Calculated properties

## CoNiAlSi2 (space group P3m1)
DFT-r2SCAN results
shear modulus: 107 GPa
Young's modulus: 271 GPa